First-principles data

tetragonal Au4Ag2ZnCd in I4/mmm, no. 139 by PET-MAD-S 1.6 (machine-learned potential) → Debye characteristic temperature from elastic data 152.7 K